Computed values

Within r²SCAN+rVV10, a surface Ru atom (bonded to 6 Al and 4 Ru, and to 2 C of the adsorbate; 0.2 Å above the adsorbate-free surface's top heavy atom) beside intact adsorbed C2H4 on bare RuAl(110) (coverage 1.00 per nm²) is found to have a d_min(Ru–Al) of 2.58 Å, a max. Ru-Al bond distance of 2.72 Å, a d_min(Ru–Ru) of 2.88 Å, a Ru-Ru bond length (max) of 3.11 Å, a shortest surface–adsorbate Ru–C distance of 2.15 Å and a longest surface–adsorbate Ru–C bond of 2.25 Å.